With r²SCAN, we obtain for cobalt rhodium silicide (Co2RhSi) [Pnma, No. 62] a net magnetization of 0.84 μ_B/atom.